crystal  space group  functional  result
Ag8Sn3Ge  P1  DFT-PBEsol  energy of formation 0.02 eV per atom
SnHf2S6  C2/m  SevenNet-l3i5+D3(BJ) (machine-learned potential)  shear modulus (Hill average) 25.77 GPa; Young's modulus (Hill average) 64.46 GPa; Poisson's ratio (Hill average) 0.251